Simulation summary

Crystal & Symmetry & Theory & Remark & Result \\
\hline
ordered AlP$_{0.4}$As$_{0.2}$Sb$_{0.4}$ & I$\bar{4}$m2, tetragonal & PBEsol & - & G$_{VRH}$ 35.92 GPa; polycrystalline Young's modulus (Hill) 91.74 GPa; elastic stiffness constant C$_{11}$ 125.2 GPa; elastic stiffness constant C$_{12}$ 30.14 GPa; elastic stiffness constant C$_{13}$ 52.06 GPa \\
YMgPt2Sb2 & P-4m2 & PET-OMAD-S (machine-learned potential) & - & G$_{VRH}$ 39.88 GPa; polycrystalline Young's modulus (Hill) 105.9 GPa; highest phonon frequency at q = 0 for the cell used in the calculation 225.7 cm^-1; formation energy referenced to the F$\bar{4}$3m phases of MgPtSb and YPtSb 37.96 meV atom⁻¹; polycrystalline Poisson's ratio ν (Hill average) 0.327; longitudinal wave velocity of the polycrystalline aggregate 4.070 km s⁻¹ \\
Na2LaBiTe4 & P2/m & PET-OMat-S (machine-learned potential) & - & G$_{VRH}$ 14.49 GPa; polycrystalline Young's modulus (Hill) 36.66 GPa; polycrystalline Poisson's ratio ν (Hill average) 0.265; longitudinal wave velocity of the polycrystalline aggregate 2.885 km s⁻¹; polycrystalline transverse sound velocity 1.631 km s⁻¹; θ$_{D}$ from the mean sound velocity 166.0 K \\
Cd3AlGa2Sb3Te3 & Cm & PBEsol & - & G$_{VRH}$ 21.29 GPa; polycrystalline Young's modulus (Hill) 55.36 GPa; highest phonon frequency at q = 0 for the cell used in the calculation 292.1 cm^-1; formation energy referenced to the R3m phases of CdAlSbTe and CdGaSbTe 1.066 meV atom⁻¹; polycrystalline Poisson's ratio ν (Hill average) 0.300; longitudinal wave velocity of the polycrystalline aggregate 3.666 km s⁻¹ \\
Ca$_{4}$ZnIn intermetallic & P4/mmm, tetragonal & PET-MAD-S 1.6 (machine-learned potential) & - & G$_{VRH}$ 17.20 GPa; polycrystalline Young's modulus (Hill) 41.97 GPa; elastic stiffness constant C$_{11}$ 46.60 GPa; elastic stiffness constant C$_{12}$ 8.27 GPa; elastic stiffness constant C$_{13}$ 19.51 GPa; elastic stiffness constant C$_{33}$ 36.85 GPa \\
Hf$_{2}$O$_{8}$SiTi & I$\bar{4}$m2, tetragonal & PET-OMAD-S (machine-learned potential) & - & G$_{VRH}$ 78.37 GPa; polycrystalline Young's modulus (Hill) 209.7 GPa; highest phonon frequency at q = 0 for the cell used in the calculation 950.2 cm^-1; formation energy referenced to the I41/amd phases of HfSiO$_{4}$ and HfTiO$_{4}$ 7.830 meV atom⁻¹; polycrystalline Poisson's ratio ν (Hill average) 0.338; longitudinal wave velocity of the polycrystalline aggregate 6.842 km s⁻¹ \\
TaAsO & P21/c & SevenNet-0 (machine-learned potential) & doubtful: it relaxed to a cell whose proportions differ from the given one's by over 8% & G$_{VRH}$ 26.84 GPa; polycrystalline Young's modulus (Hill) 75.73 GPa; polycrystalline Poisson's ratio ν (Hill average) 0.410; longitudinal wave velocity of the polycrystalline aggregate 4.307 km s⁻¹; polycrystalline transverse sound velocity 1.678 km s⁻¹; θ$_{D}$ from the mean sound velocity 225.8 K \\
TaPtAl intermetallic & F$\bar{4}$3m, cubic & PET-OMat-S (machine-learned potential) & - & G$_{VRH}$ 68.24 GPa; polycrystalline Young's modulus (Hill) 179.9 GPa; elastic stiffness constant C$_{11}$ 242.0 GPa; elastic stiffness constant C$_{12}$ 126.1 GPa; elastic stiffness constant C$_{44}$ 76.09 GPa; polycrystalline Poisson's ratio ν (Hill average) 0.318 \\
ordered K$_{0.5}$Na$_{0.5}$BaBr$_{3}$ & R3, rhombohedral & MACE-MPA-0+D3(BJ) (machine-learned potential) & - & G$_{VRH}$ 3.92 GPa; polycrystalline Young's modulus (Hill) 10.76 GPa; elastic stiffness constant C$_{11}$ 22.95 GPa; elastic stiffness constant C$_{12}$ 14.22 GPa; elastic stiffness constant C$_{13}$ 10.49 GPa; elastic stiffness constant C$_{33}$ 14.55 GPa \\
Na2AgTlBr6 & #146 & PBEsol & - & G$_{VRH}$ 6.74 GPa; polycrystalline Young's modulus (Hill) 18.62 GPa; elastic stiffness constant C$_{11}$ 34.94 GPa; elastic stiffness constant C$_{12}$ 22.41 GPa; elastic stiffness constant C$_{13}$ 21.19 GPa; elastic stiffness constant C$_{33}$ 34.65 GPa \\
ordered KLiSe$_{0.5}$S$_{0.5}$ & Imma, orthorhombic & LDA & - & G$_{VRH}$ 18.98 GPa; polycrystalline Young's modulus (Hill) 47.73 GPa; highest phonon frequency at q = 0 for the cell used in the calculation 410.9 cm^-1; formation energy referenced to the P4/nmm phases of KLiSe and KLiS 4.664 meV atom⁻¹; polycrystalline Poisson's ratio ν (Hill average) 0.258; longitudinal wave velocity of the polycrystalline aggregate 4.681 km s⁻¹ \\
silver magnesium gallium sulfide AgMg$_{2}$GaS$_{4}$ & I$\bar{4}$2m, tetragonal & PET-OMat-S (machine-learned potential) & - & G$_{VRH}$ 18.75 GPa; polycrystalline Young's modulus (Hill) 50.66 GPa; elastic stiffness constant C$_{11}$ 73.33 GPa; elastic stiffness constant C$_{12}$ 49.16 GPa; elastic stiffness constant C$_{13}$ 49.44 GPa; elastic stiffness constant C$_{33}$ 68.31 GPa \\
Mg3Pt4Zn & I4/mmm & PET-OMAD-S (machine-learned potential) & - & G$_{VRH}$ 64.93 GPa; polycrystalline Young's modulus (Hill) 169.0 GPa; elastic stiffness constant C$_{11}$ 215.8 GPa; elastic stiffness constant C$_{12}$ 103.1 GPa; elastic stiffness constant C$_{13}$ 115.7 GPa; elastic stiffness constant C$_{33}$ 180.5 GPa \\
ordered Cs$_{0.5}$RbNa$_{1.5}$Sb & R$\bar{3}$m, rhombohedral & MACE-MPA-0 (machine-learned potential) & - & G$_{VRH}$ 5.34 GPa; polycrystalline Young's modulus (Hill) 13.88 GPa; elastic stiffness constant C$_{11}$ 16.41 GPa; elastic stiffness constant C$_{12}$ 5.53 GPa; elastic stiffness constant C$_{13}$ 9.34 GPa; elastic stiffness constant C$_{33}$ 28.83 GPa \\
potassium gold phosphide K$_{2}$AuP & Cmcm, orthorhombic & PET-OMAD-S (machine-learned potential) & - & G$_{VRH}$ 10.07 GPa; polycrystalline Young's modulus (Hill) 26.13 GPa; polycrystalline Poisson's ratio ν (Hill average) 0.297; longitudinal wave velocity of the polycrystalline aggregate 2.734 km s⁻¹; polycrystalline transverse sound velocity 1.468 km s⁻¹; θ$_{D}$ from the mean sound velocity 162.3 K \\
lutetium aluminum tantalum oxide LuAlTa$_{2}$O$_{8}$ & Imm2, orthorhombic & MACE-MPA-0 (machine-learned potential) & - & G$_{VRH}$ 89.17 GPa; polycrystalline Young's modulus (Hill) 232.1 GPa; polycrystalline Poisson's ratio ν (Hill average) 0.301; longitudinal wave velocity of the polycrystalline aggregate 6.223 km s⁻¹; polycrystalline transverse sound velocity 3.319 km s⁻¹; θ$_{D}$ from the mean sound velocity 484.5 K \\
HfSn2S6 & R-3 & MACE-MPA-0+D3(BJ) (machine-learned potential) & - & G$_{VRH}$ 24.20 GPa; polycrystalline Young's modulus (Hill) 61.55 GPa; elastic stiffness constant C$_{11}$ 131.7 GPa; elastic stiffness constant C$_{12}$ 46.69 GPa; elastic stiffness constant C$_{13}$ 20.75 GPa; elastic stiffness constant C$_{33}$ 41.16 GPa \\
AsBiGa$_{2}$ & I$\bar{4}$2d, tetragonal & PET-OMAD-S (machine-learned potential) & - & G$_{VRH}$ 27.14 GPa; polycrystalline Young's modulus (Hill) 68.84 GPa; elastic stiffness constant C$_{11}$ 74.53 GPa; elastic stiffness constant C$_{12}$ 37.20 GPa; elastic stiffness constant C$_{13}$ 37.66 GPa; elastic stiffness constant C$_{33}$ 71.66 GPa \\
NbCu intermetallic & P6$_{3}$/mmc, hexagonal & PET-MAD-S 1.6 (machine-learned potential) & doubtful: it relaxed to a cell whose proportions differ from the given one's by over 8% & G$_{VRH}$ 34.82 GPa; polycrystalline Young's modulus (Hill) 96.65 GPa; elastic stiffness constant C$_{11}$ 205.6 GPa; elastic stiffness constant C$_{12}$ 180.3 GPa; elastic stiffness constant C$_{13}$ 98.97 GPa; elastic stiffness constant C$_{33}$ 168.2 GPa \\
Se$_{8}$Sn$_{3}$Te & R$\bar{3}$m, rhombohedral & HSE06+D3(BJ) & - & G$_{VRH}$ 21.01 GPa; polycrystalline Young's modulus (Hill) 53.02 GPa; elastic stiffness constant C$_{11}$ 104.2 GPa; elastic stiffness constant C$_{12}$ 34.61 GPa; elastic stiffness constant C$_{13}$ 15.56 GPa; elastic stiffness constant C$_{33}$ 39.35 GPa \\
calcium iridium rhodium oxide CaIrRhO$_{6}$ & P312, trigonal & MACE-MPA-0 (machine-learned potential) & - & G$_{VRH}$ 36.17 GPa; polycrystalline Young's modulus (Hill) 96.03 GPa; elastic stiffness constant C$_{11}$ 179.7 GPa; elastic stiffness constant C$_{12}$ 89.85 GPa; elastic stiffness constant C$_{13}$ 64.27 GPa; elastic stiffness constant C$_{33}$ 96.34 GPa \\
Ta3MoAu2 & Amm2 & PET-OMat-S (machine-learned potential) & - & G$_{VRH}$ 58.81 GPa; polycrystalline Young's modulus (Hill) 160.0 GPa; highest phonon frequency at q = 0 for the cell used in the calculation 196.2 cm^-1; polycrystalline Poisson's ratio ν (Hill average) 0.360; longitudinal wave velocity of the polycrystalline aggregate 4.047 km s⁻¹; polycrystalline transverse sound velocity 1.892 km s⁻¹ \\
SeTeZr & F$\bar{4}$3m, cubic & PET-OMAD-S (machine-learned potential) & - & G$_{VRH}$ 19.45 GPa; polycrystalline Young's modulus (Hill) 49.02 GPa; elastic stiffness constant C$_{11}$ 55.17 GPa; elastic stiffness constant C$_{12}$ 23.52 GPa; elastic stiffness constant C$_{44}$ 22.33 GPa; polycrystalline Poisson's ratio ν (Hill average) 0.260 \\
ordered Cd$_{0.75}$Zn$_{0.25}$S$_{0.25}$Te$_{0.75}$ & P3m1, trigonal & PET-OMat-S+D3(BJ) (machine-learned potential) & - & G$_{VRH}$ 13.88 GPa; polycrystalline Young's modulus (Hill) 37.75 GPa; elastic stiffness constant C$_{11}$ 64.56 GPa; elastic stiffness constant C$_{12}$ 37.74 GPa; elastic stiffness constant C$_{13}$ 29.30 GPa; elastic stiffness constant C$_{33}$ 81.92 GPa \\
hafnium niobium nitride HfNb$_{2}$N & P4/nmm, tetragonal & PET-OMat-S (machine-learned potential) & - & G$_{VRH}$ 47.52 GPa; polycrystalline Young's modulus (Hill) 131.7 GPa; elastic stiffness constant C$_{11}$ 284.2 GPa; elastic stiffness constant C$_{12}$ 134.8 GPa; elastic stiffness constant C$_{13}$ 150.6 GPa; elastic stiffness constant C$_{33}$ 290.5 GPa \\
SnS2 & Fd-3m & PET-OMAD-S (machine-learned potential) & - & G$_{VRH}$ 29.33 GPa; polycrystalline Young's modulus (Hill) 71.15 GPa; elastic stiffness constant C$_{11}$ 69.28 GPa; elastic stiffness constant C$_{12}$ 27.30 GPa; elastic stiffness constant C$_{44}$ 36.71 GPa; polycrystalline Poisson's ratio ν (Hill average) 0.213 \\
yttrium ruthenium silicide YRuSi & P$\bar{6}$m2, hexagonal & PET-OMAD-S (machine-learned potential) & - & G$_{VRH}$ 36.51 GPa; polycrystalline Young's modulus (Hill) 98.84 GPa; elastic stiffness constant C$_{11}$ 212.2 GPa; elastic stiffness constant C$_{12}$ 140.3 GPa; elastic stiffness constant C$_{13}$ 93.18 GPa; elastic stiffness constant C$_{33}$ 94.97 GPa \\
hafnium magnesium nitride Hf$_{2}$MgN & Cmcm, orthorhombic & PET-OMat-S (machine-learned potential) & - & G$_{VRH}$ 63.00 GPa; polycrystalline Young's modulus (Hill) 157.4 GPa; polycrystalline Poisson's ratio ν (Hill average) 0.249; longitudinal wave velocity of the polycrystalline aggregate 4.401 km s⁻¹; polycrystalline transverse sound velocity 2.544 km s⁻¹; θ$_{D}$ from the mean sound velocity 327.9 K \\
MgIrNi2C & P4/mmm & PET-OMat-S (machine-learned potential) & - & G$_{VRH}$ 75.52 GPa; polycrystalline Young's modulus (Hill) 199.8 GPa; elastic stiffness constant C$_{11}$ 286.4 GPa; elastic stiffness constant C$_{12}$ 115.4 GPa; elastic stiffness constant C$_{13}$ 112.6 GPa; elastic stiffness constant C$_{33}$ 477.8 GPa \\
Sr2Ga2Si2PN5 & P1 & MACE-MPA-0+D3(BJ) (machine-learned potential) & - & G$_{VRH}$ 48.09 GPa; polycrystalline Young's modulus (Hill) 125.4 GPa; polycrystalline Poisson's ratio ν (Hill average) 0.304; longitudinal wave velocity of the polycrystalline aggregate 6.064 km s⁻¹; polycrystalline transverse sound velocity 3.219 km s⁻¹; θ$_{D}$ from the mean sound velocity 443.6 K \\
Sr2Fe2OS2Cl2 & I4/mmm & HSE06 & - & G$_{VRH}$ 28.00 GPa; polycrystalline Young's modulus (Hill) 73.15 GPa; elastic stiffness constant C$_{11}$ 106.4 GPa; elastic stiffness constant C$_{12}$ 82.68 GPa; elastic stiffness constant C$_{13}$ 29.34 GPa; elastic stiffness constant C$_{33}$ 90.42 GPa \\
MgNb$_{2}$Ir$_{3}$ intermetallic & P4/mmm, tetragonal & PET-OMAD-S (machine-learned potential) & - & G$_{VRH}$ 76.09 GPa; polycrystalline Young's modulus (Hill) 202.7 GPa; elastic stiffness constant C$_{11}$ 319.7 GPa; elastic stiffness constant C$_{12}$ 109.5 GPa; elastic stiffness constant C$_{13}$ 173.4 GPa; elastic stiffness constant C$_{33}$ 255.4 GPa \\